Computed values

InHgSbTe (Cmmm) (start: HSE06) was studied in G0W0@HSE06 with spin-orbit coupling, where its G0W0 class margin equals 0.15 eV, its signed inversion gap at the G0W0 level (negative when bands are inverted) equals -0.15 eV and its persistent inversion energy in the single-shot GW approximation equals -0.15 eV.